We ran PBEsol on LaMnZn2 (P4/mmm) (spins alternating (100) planes) and found that its net magnetic moment μ is 0.00 μB/atom.